[MACE-MPA-0 (machine-learned potential)] BaPbNb₂O₆ (P4/mmm), neutral V_Ba, 40-atom simulation cell, with respect to the elemental phases: E_f = 2.70 eV
[DFT-LDA] CSi₃ (P3m1), neutral V_C (site 2 of 2), -0.5% biaxial strain in the (0001) plane, 32-atom supercell (remark: doubtful: a label or description may not fit the structure that was computed): DOS near E_F (about ±0.4 eV) = 0.186 states/eV per atom
[HSE03] In₄GaSbAs₄ (Imm2) (remark: doubtful: it includes the strain energy of another functional's geometry): mixing energy relative to In₄GaSb₅ and In₄GaAs₅ in the Imm2 structure = 2.169 meV atom⁻¹
[PW91] orthorhombic nickel germanide(100) slab (Pnma), slab thickness = 10.6 Å: workfunction = 4.68 eV
[WC] potassium tetrafluoromanganate(II) (K₂MnF₄) (I4/mmm): theoretical widest DOS gap near the Fermi level E_F = 2.384 eV, theoretical E_LUMO − E_HOMO = 2.384 eV
[DFT-LDA] boron nitride (BN) (P-6m2), sheet, 1 layer thick: CBM depth below vacuum = 1.57 eV [observed: BN (cubic, F-43m): electron affinity = -0.3 eV]
[revPBE] ordered GaP₀.₄As₀.₆(010) slab (Cm), slab thickness = 7.9 Å (remark: doubtful: it includes the strain energy of another functional's geometry): surface energy = 0.54 J/m²
[PET-OMAD-S (machine-learned potential)] zinc phosphide (Zn₃P₂) (Ia-3), Sn_P (site 1 of 2), 1 of 16 replaced: substitution energy E_sub = 1.64 eV
[DFT-LDA] InSn (P4/mmm), (110) surface, 4.7 Å film: DOS near E_F (about ±0.2 eV) = 0.694 states/eV per atom
[r2SCAN meta-GGA] SnSeS(110) slab (Imma), slab thickness = 8.0 Å: IP = 6.05 eV
[PW91] Ba₃CdF₈ (Pm), neutral V_Ba (site 1 of 3), 24-atom supercell: net magnetic moment of the simulation cell (spin only) = 2 μB, max. atomic spin moment m_s = 0.300 μB
[DFT (PBEsol)] Ta₃Pb (Pm-3n), Hf_Ta, 1 of 24 replaced (remark: doubtful): DOS near E_F (about ±0.4 eV) = 0.918 states/eV per atom
[DFT (PBEsol)] TaMoCN(11-20) slab (P3m1), slab thickness = 8.7 Å: surface energy = 2.88 J/m²
[WC] zirconium nitride (ZrN) (P6₃/mmc), (10-10)-oriented surface, slab thickness = 8.2 Å: workfunction = 3.38 eV [observed: ZrN (Fm-3m): work function = 3.9 eV]
[HSE06 hybrid DFT] tetragonal rutile tin dioxide, neutral V_O, 24-atom supercell: theoretical widest DOS gap near the Fermi level E_F = 1.643 eV, theoretical E_LUMO − E_HOMO = 1.643 eV [observed: SnO2 (P42/mnm): band gap = 3.6 eV (n-type)]
[DFT-LDA] antimony telluride (Sb₂Te₃) (R-3m), sheet, 2-layer-thick film: IP = 4.89 eV